Calculations on intermetallic Sc5Co4Cu (P4/mmm, No. 123) with DFT-PBEsol yield a computed band gap of 0.00 eV.